Simulation summary

[PBEsol] LuPdIn (P-62m), r2SCAN structure: average carrier speed at the Fermi level = 4.83 ×10⁵ m/s